Sr2OClF in C2/m by r²SCAN -> average volume per atom 22.2 Å³ per atom
GaSn2Ge in I-42d by r²SCAN -> C_abs/V of a small sphere in water (400–700 nm) 11 μm²/μm³, C_abs/V of a small sphere in water (700–1350 nm) 12 μm²/μm³